Computed values

At the r2SCAN meta-GGA level, vacancy-mediated cobalt diffusion on the tungsten sublattice in W (No. 229) (path: the lowest for long-range travel) shows a diffusion barrier of 1.85 eV.

At the optB86b-vdW on r²SCAN geometries level, gold diffusion by exchange with a vacancy in TiC (No. 225) (occupying the C lattice site, associated with a missing C atom) (remark: not checked against measurements; activation energies built on it missed their lab check) shows a migration barrier in all three dimensions of 3.12 eV and a highest transition-state energy among the impurity hops, referenced to the ground-state impurity–vacancy complex of 1.73 eV.